DFT results

YZnPO (R-3m)
functional: HISS
remark: without LO-TO splitting
highest optical phonon frequency at Γ: 489 cm⁻¹

NbW5Ta2 (I4/mmm)
functional: PET-OMAD-S (machine-learned potential)
remark: without LO-TO splitting
highest optical phonon frequency at Γ: 244 cm⁻¹

GaAlAsSb (Pmc21)
functional: PBEsol
remark: without LO-TO splitting
highest optical phonon frequency at Γ: 348 cm⁻¹

Sc2InYN4 (Cmmm, No. 65)
functional: PET-OMAD-S (machine-learned potential)
remark: without LO-TO splitting
highest optical phonon frequency at Γ: 623 cm⁻¹